Computed values

We ran r²SCAN with HSE06 band edges on the point defect V_Ca in CaO₄Sc₂ (Fd3̄m) and found that its N_unpaired (q = +4) is 0.00, its N_unpaired (q = +3) is 1, its N_unpaired (q = +2) is 0.00, its N_unpaired (q = -1) is 1 and its N_unpaired (q = -2) is 0.00.